Simulation summary

When monoclinic IrRuO4 (P21) (2/2 superlattice) is calculated with PBEsol, the formation energy per atom is -0.98 eV atom⁻¹. When rhombohedral Ag2AlGaO4 (R-3m) (1/1 superlattice) is calculated with MACE-MPA-0 (machine-learned potential), the atomic volume is 12.0 Å³/atom. When FePdNi2 (P4/mmm) is calculated with MS1, the total magnetic moment per atom is 1.31 μB/atom. When monoclinic YLuNb2O8 (C2) (1/1 superlattice) is calculated with PBEsol, the hole eff. mass (directional harmonic avg.) is 1.753 m₀. We ran r²SCAN on orthorhombic ordered TaMo1.5W1.5 (Pmmn) (2/2 superlattice) and found that its formation energy per atom is -0.11 eV atom⁻¹. When β-V2N is calculated with HSE06, the atomic volume is 10.1 Å³/atom. We ran PBEsol on orthorhombic ScCoC2 (Amm2) and found that its formation energy per atom is -0.41 eV atom⁻¹. We ran PET-OMat-S (machine-learned potential) on monoclinic IrFe2Co2Ni (P2) (1/1 superlattice) and found that its formation energy per atom is 0.01 eV atom⁻¹. When tetragonal NdYGa4Sb2 (P4/mmm) (1/1 superlattice) is calculated with SevenNet-l3i5 (machine-learned potential), the modulus of rigidity (Hill average) is 14.32 GPa, the Hill-averaged Young's modulus is 39.56 GPa, the C11 is 73.15 GPa, the C12 is 52.71 GPa, the C13 is 46.21 GPa and the C33 is 64.75 GPa. When rhombohedral V4Pt (R-3m) is calculated with PET-MAD-S 1.6 (machine-learned potential), the C44 is 75.42 GPa, the ν_VRH is 0.344, the speed of sound (longitudinal, polycrystalline) is 5.338 km/s, the aggregate shear-wave velocity VS is 2.605 km/s and the Debye temperature from elastic constants is 365.8 K. We ran r²SCAN on cubic TmAl3 (Pm-3m) and found that its atomic volume is 18.5 Å³/atom. We ran HSE06 on tetragonal RhAuCd2In2 (P4mm) (3/3 superlattice) and found that its formation energy per atom is -0.25 eV atom⁻¹.